Computed values

According to r2SCAN+rVV10, the reaction Hf(OtBu)4 → Hf(OtBu)3* + OtBu* (Hf(OtBu)4 = tetrakis(tert-butoxo)hafnium) on bare Pt(111) (1.67 nm² cell) (remark: this method missed its lab check on barriers; its electronic state is in doubt; the saddle may be that of another motion) has an E_TS − E_IS, with the adsorbed state as initial state (IS) of 0.90 eV and an energy of the transition state with respect to the separated reactants of -1.89 eV. At the rev-vdW-DF2//r2SCAN+rVV10 level, the reaction OH* + Si(nBu)(OH)3 → C4H11O3Si* + H2O (Si(nBu)(OH)3 = butyltrihydroxysilane) on amorphous SiO2 with 4.1 OH/nm² (1.45 nm² supercell) (remark: r2SCAN+rVV10 missed its lab check on barriers; one patch of a glass that a learned potential made; the adsorbed and transition states count from slightly different forms of the surface; the reference surface relaxed to a lower form; the slab has a lower form) shows an E_TS − E_IS, with the adsorbed state as initial state (IS) of 1.31 eV. According to rev-vdW-DF2 on r2SCAN+rVV10 geometries, the reaction Si-H + H2S → Si-SH + H2 of one molecule with one Si-H bond in a-SiN:H with 20 at.% H (Si44N62H26 model) (H bound to 1 Si is displaced from Si with 2 H and 2 N ligands, at a single representative 1.48 Å bond) (remark: barely checked against measurements; the glass is a bond-switching model; other bonds change too; probably about 0.2 eV too low, to judge by coupled cluster on molecules; includes the molecule's move from another atom, where it may react more easily) has a reaction barrier measured from the molecule's most stable state beside the bond of 1.02 eV. At the RPBE//r2SCAN+rVV10 level, the etch step (*N)2SnF2 + H2O(g) → (*N)SnF2(OH) + *NH (H2O breaking the Sn-N back bond; once the site has reacted with 1 HF; Sn in place of the reacting Si atom; the site also has a dative bond to *NH2) on β-Si3N4(0001) slab capped with 6.0 NH2/nm² and 6.0 NH/nm² (1.50 nm² surface cell) (remark: r2SCAN+rVV10 missed its lab check on barriers; a higher saddle may lie on the way) shows an E(TS) − E(adsorbed reactants) of 1.66 eV, an energy of the transition state with respect to the infinitely separated reactants of 1.44 eV and a back-reaction barrier of 1.36 eV. According to RPBE//r2SCAN+rVV10, the reaction H* + H* → H2(g) (recombinative desorption) at the two atoms of one dimer (Si-H and Si-H) on H-covered 2×1 Si0.25Ge0.75(001) surface (2.51 nm² surface cell) (remark: r2SCAN+rVV10 missed its lab check on barriers; one random arrangement of the alloy) has an activation barrier of 2.45 eV and a reverse activation energy from the adsorbed products of 0.70 eV. At the HSE06-D3(BJ)//r2SCAN+rVV10 with a ωB97M-V cluster correction level, the reaction Si3H8(g) → SiH(SiH3)2* + H* (dissociative adsorption) at the two atoms of one dimer (bare Si and bare Si) on otherwise H-covered Si(001)-2×1 (2.36 nm² cell) (remark: r2SCAN+rVV10 missed its lab check on barriers) shows a surface reaction barrier from the adsorbed reactant, E_act of 0.41 eV, an E_TS − E(separated reactants) of -0.36 eV, a reverse barrier height E_b,rev of 2.46 eV and an overall reaction barrier, maximum energy rise from any state to a subsequent state of 0.41 eV. At the HSE06-D3(BJ)//r2SCAN+rVV10 level, the reaction O-H* + MoOF4 → O-MoOF3* + HF on amorphous MoO3 with 4.1 OH per nm² (a model of molybdenum's native oxide) (1.46 nm² cell) (remark: r2SCAN+rVV10 missed its lab check on barriers; a lower path may exist; from a constrained structure, not a true saddle; one patch of a glass that a learned potential made) shows an E_TS − E_IS, with the adsorbed state as initial state (IS) of 0.69 eV and an energy of the transition state with respect to the separated reactants of -0.16 eV. At the rev-vdW-DF2//r2SCAN+rVV10 level, the reaction N-H* + Hf(MeCp)2Me(OMe) → N-Hf(MeCp)2Me* + MeOH (with that N pulled off the surface, so that the unit has no bond to the surface; Hf(MeCp)2Me(OMe) = methoxo(methyl)bis(methylcyclopentadienyl)hafnium) on AlN(0001) slab in which three of every four top aluminum atoms carry NH2 and the fourth carries NH3 (1.00 nm² supercell) (remark: r2SCAN+rVV10 missed its lab check on barriers; a higher saddle may lie on the way; the polar slab has an unscreened field) shows an E_TS − E_IS, with the adsorbed state as initial state (IS) of 2.34 eV and an energy of the transition state with respect to the separated reactants of 1.61 eV. According to RPBE//r2SCAN+rVV10, the reaction NH3(g) → NH2* + H* (dissociative adsorption) at two neighbouring top atoms (bare C and bare C) on otherwise H-covered 4H-SiC(000-1) (0.98 nm² cell) (remark: r2SCAN+rVV10 missed its lab check on barriers; a spin crossing wasn't calculated) has a surface reaction barrier from the adsorbed reactant, E_act of 0.02 eV, an E_TS − E(separated reactants) of -0.56 eV and a reverse barrier height E_b,rev of 1.91 eV. At the r2SCAN on r2SCAN+rVV10 geometries level, the reaction Si-Si + H2O → Si-OH + H-Si of one molecule with one Si-Si bond in H12Si108 model of a-Si:H with 10% H (scission of a representative 2.34 Å Si–Si bond, attacked end attached to 4 Si, leaving end to 4 Si at 106°, 106° and 109° relative to the scissile bond) (remark: barely checked against measurements; a learned potential made the glass; other bonds change too; probably about 0.2 eV too low, to judge by coupled cluster on molecules; the highest of 2 saddles; a higher saddle may lie on the way) shows a reaction barrier measured from the molecule's most stable state beside the bond of 0.90 eV. According to rev-vdW-DF2//r2SCAN+rVV10, the etch step (*Ge)SiI3 + HF(g) + H2O(g) → *GeH + H2O(g) + SiI3F(g) (HF breaking the last Si-Ge back bond, with H2O as the proton's relay) on Ge(111):H (1 H per top Ge) (1.25 nm² surface cell) (remark: r2SCAN+rVV10 missed its lab check on barriers; a higher saddle may lie on the way; the saddle covers only part of the step) has an E(TS) − E(adsorbed reactants) of 1.60 eV, an energy of the transition state with respect to the infinitely separated reactants of 0.82 eV and a reverse activation energy relative to the adsorbed products of 1.78 eV. At the r2SCAN on r2SCAN+rVV10 geometries level, the reaction Si-O + H2O → Si-OH + H-O of one molecule with one Si-O bond in amorphous phase of Na2Si2O5 (breaking one 1.67 Å bond picked to give a low-energy product, where the target Si has 4 bonds to O and the outgoing O has 2 to Si and 1 to Na, the breaking one meeting the others at 92° and 150°) (remark: barely checked against measurements; a learned potential made the glass; other bonds change too; probably about 0.2 eV too low, to judge by coupled cluster on molecules; the search is unsure in glasses with a metal; includes the molecule's move from another atom, where it may react more easily) shows a reaction barrier measured from the molecule's most stable state beside the bond of 0.83 eV. At the rev-vdW-DF2//r2SCAN+rVV10 level, the reaction SiH3(nBu) → SiH2(nBu)* + H* (SiH3(nBu) = butylsilane) on amorphous Al2O3 with 7.2 OH/nm² (1.11 nm² supercell) (remark: r2SCAN+rVV10 missed its lab check on barriers; includes a surface proton's move; one patch of a glass that a learned potential made; the slab has a lower form) shows an E_TS − E_IS, with the adsorbed state as initial state (IS) of 0.93 eV. At the HSE06-D3(BJ)//r2SCAN+rVV10 level, the etch step H2O2(g) → H2O (near the surface, with no covalent bond to it) + O (on its neighbour Si and the site's own Ge), with the surface's Si-Ge (the named bond) parted (the first reaction of H2O2 near the Ge-Si dimer bond of (*Ge)2(*SiH)GeH) on Si0.5Ge0.5(100)(2×1) with one H per dimer atom (1.22 nm² surface cell) (remark: r2SCAN+rVV10 missed its lab check on barriers; another bond may react more easily; one random arrangement of the alloy) shows a forward activation barrier starting from the adsorbed reactant of 1.08 eV, an E_TS − E_separated reactants of 0.86 eV, a transition-state energy relative to the final state, E_TS − E_FS of 5.48 eV and an overall activation energy, taken as the largest climb from any state to a later one of 1.08 eV. According to PBE0-D3(BJ) on r2SCAN+rVV10 geometries, the reaction Si-N + H2 → Si-H + H-N of one molecule with one Si-N bond in amorphous SiBCN with 8 at.% H (Si28B24N54C8H10 model) (for the bond with the lowest-energy transition state found) (remark: barely checked against measurements; the glass is a bond-switching model; this glass's gap and easiest reactions may be those of defects; probably about 0.2 eV too low, to judge by coupled cluster on molecules; the molecule may have easier ways to react) has a reaction barrier measured from the molecule's most stable state beside the bond of 0.85 eV. According to rev-vdW-DF2//r2SCAN+rVV10, the etch step *AlF2 + *F → AlF3(g) (the Al is an adatom, and takes F from the terrace) on NiAl(110) with 9.7 F per nm² on its terrace (0.92 nm² cell) (remark: not checked against measurements; other bonds change too) has an activation energy from the initial state of 0.10 eV, a reverse activation energy from the adsorbed products of 0.28 eV and a largest cumulative energy rise from any state to a later one on the reaction and desorption pathway of 1.88 eV. According to HSE06-D3(BJ)//r2SCAN+rVV10, the reaction Sb (second layer) + Si (top layer) → Sb (top layer) + Si (second layer) (direct exchange between the top two layers; the two bonded atoms swap places directly, with no adatom or vacancy to help) on clean Si(001)-2x1 with its in-plane lattice constant changed by −3.0% (2.22 nm² surface cell) (remark: not checked against measurements) has an activation barrier of 0.75 eV, a reverse barrier height E_b,rev of 1.99 eV and an overall reaction barrier, maximum energy rise from any state to a subsequent state of 0.75 eV. At the rev-vdW-DF2//r2SCAN+rVV10 level, the reaction BuNH2 → C4H10N* + H* (by N-H scission; BuNH2 = butylamine) on amorphous HfO2 with 6.7 OH/nm² (1.19 nm² supercell) (remark: r2SCAN+rVV10 missed its lab check on barriers; a lower path may exist; one patch of a glass that a learned potential made) shows an E_TS − E_IS, with the adsorbed state as initial state (IS) of 1.22 eV and an energy of the transition state with respect to the separated reactants of -0.08 eV. According to ωB97M-V//r2SCAN+rVV10, the reaction PH3(g) + H* → PH2* + H2(g) (exchange with a surface group; the molecule's H atom bonds to the surface group's H atom, and the rest of the molecule stays on the surface) at a surface P atom on H-covered 2×2 GaP(001) surface (one H atom per surface dimer, 1.18 nm² supercell) (remark: not checked against measurements) has a surface reaction barrier from the adsorbed reactant, E_act of 2.58 eV, an E_TS − E(separated reactants) of 2.20 eV, a reverse activation energy from the adsorbed products of 1.75 eV and a max(E_j − E_i) over all states i and later states j of the reaction path, including the desorbed state of 2.58 eV. At the RPBE//r2SCAN+rVV10 level, the ligand transfer F* + SiCl4 → Cl* + SiFCl3, which hands Cl to a top Sn atom (originally bonded to 5 O and 1 F) on fluorinated rutile SnO2(110), with 9.3 F per nm² (1.29 nm² cell) (remark: r2SCAN+rVV10 missed its lab check on barriers; sensitive to the slab's thickness) shows a forward activation barrier starting from the adsorbed reactant of 1.68 eV, an E_TS − E_separated reactants of 1.97 eV, a reverse activation energy from the adsorbed products of 2.26 eV and a largest cumulative energy rise from any state to a later one on the reaction and desorption pathway of 1.97 eV. At the RPBE//r2SCAN+rVV10 level, the reaction Mo(CO)6 → Mo(CO)5* + CO* (dissociative adsorption) on adsorbate-free Mo(110) (1.12 nm² surface cell) (remark: r2SCAN+rVV10 missed its lab check on barriers; a higher saddle may lie on the way; the saddle covers only a later part of the step) shows an activation energy from the start of the reaction path of 0.01 eV, an E_TS − E(separated reactants) of -2.20 eV and a reverse barrier height E_b,rev of 0.26 eV. At the HSE06-D3(BJ)//r2SCAN+rVV10 level, the reaction H* + H* → H2(g) (recombinative desorption) at neighbouring atoms of two dimers in one row (Ge-H and Ge-H) on otherwise clean Si0.75Ge0.25(001)-2×1, strained to the lattice of Si (−1.0%) (2.36 nm² cell) (remark: r2SCAN+rVV10 missed its lab check on barriers; one random arrangement of the alloy) shows an activation barrier of 1.50 eV and a reverse activation energy from the adsorbed products of 0.65 eV. According to optB88-vdW//r2SCAN+rVV10, the reaction Hacac → C5H7O2* + H* (by C-H scission; Hacac = acetylacetone (enol)) on clean copper (111) surface (0.88 nm² supercell) (remark: r2SCAN+rVV10 missed its lab check on barriers) has an E_TS − E_IS, with the adsorbed state as initial state (IS) of 1.21 eV and an energy of the transition state with respect to the separated reactants of 0.52 eV. According to rev-vdW-DF2//r2SCAN+rVV10, the reaction TiCl4 → TiCl3* + Cl* (dissociative adsorption) on adsorbate-free Ru(0001) (1.01 nm² surface cell) (remark: r2SCAN+rVV10 missed its lab check on barriers; a higher saddle may lie on the way; other bonds change too; the saddle covers only a later part of the step) has a surface reaction barrier from the adsorbed reactant, E_act of 0.18 eV, an E_TS − E(separated reactants) of -2.78 eV and a reverse barrier height E_b,rev of 0.15 eV. According to rev-vdW-DF2//r2SCAN+rVV10, the ligand transfer F* + AlCl(CH3)2 → CH3* + AlFCl(CH3), which hands CH3 to a top Sc atom (originally bonded to 5 F) on fivefold site of ScF3(100) (1.62 nm² surface cell) (remark: r2SCAN+rVV10 missed its lab check on barriers; a higher saddle may lie on the way; a lower path may exist; the barrier may be largely the molecule's release from another site) has a forward activation barrier starting from the adsorbed reactant of 0.81 eV, an E_TS − E_separated reactants of -1.12 eV and a reverse activation energy from the adsorbed products of 0.18 eV. According to r2SCAN+rVV10, the reaction [C4H10O3P]* + Ru(chd)(CO)3 → [C4H10O3P]Ru(chd)(CO)2* + CO (Ru(chd)(CO)3 = tricarbonyl(1,3-cyclohexadiene)ruthenium) at a full inhibitor layer of butylphosphonic acid (bound by BuPO3H2 → PC4H10O3* + ½ H2; 5.6 per nm²) on bare (100) face of TiN (1.78 nm² supercell) (remark: not checked against measurements; from a constrained structure, not a true saddle; its electronic state is in doubt) has an E_TS − E_IS, with the adsorbed state as initial state (IS) of 8.07 eV. At the HSE06-D3(BJ)//r2SCAN+rVV10 level, the reaction O-H* + MoO2Cl2 → O-MoO2Cl* + HCl on w-CoO(0001) with a bridging OH density of 5.7 × 10¹⁴ cm⁻² (Co native oxide model) (1.40 nm² supercell) (remark: r2SCAN+rVV10 missed its lab check on barriers; a lower path may exist; a structure isn't fully relaxed; includes a rearrangement of the surface; other bonds change too) shows an E_TS − E_IS, with the adsorbed state as initial state (IS) of 1.56 eV. According to r2SCAN+rVV10, the reaction O-H* + Hf(NEtMe)4 → O-Hf(NEtMe)3* + HNEtMe (first ligand exchange) on hydroxylated m-ZrO2(-111) (4.5 bridging OH nm⁻²) (1.33 nm² surface cell) (remark: this method missed its lab check on barriers; crowded by its periodic images) has a surface reaction barrier from the adsorbed reactant, E_act of 0.26 eV, an E_TS − E(separated reactants) of -1.95 eV and a reverse activation energy from the adsorbed products of 0.97 eV. At the r2SCAN+rVV10 level, the reaction LaCp3 → C15H14La* + H* (by C-H scission; LaCp3 = tris(cyclopentadienyl)lanthanum) on clean tungsten (110) surface (1.13 nm² supercell) (remark: this method missed its lab check on barriers; crowded by its periodic images; the adsorbed molecule has a nearly broken bond) shows an E_TS − E_IS, with the adsorbed state as initial state (IS) of 0.17 eV.